Calculated properties

ScMgIn (P-62m) | r2SCAN+rVV10 | Ep,mid/Ep,max of the three principal plasma energies 0.69 | fraction of incident solar radiation absorbed by a flat surface 41 % | visible light transmittance of a film 200 nm thick 0.00 % | negative of the ratio of the real to the imaginary part of the permittivity at 555 nm 0.34 | reflectivity at 555 nm 59 % | variation of reflectance R with polarisation at 555 nm 12 points
Bi2Ge2S5 (P-3m1) | r2SCAN+D4 | cell volume per atom 23.6 Å³/atom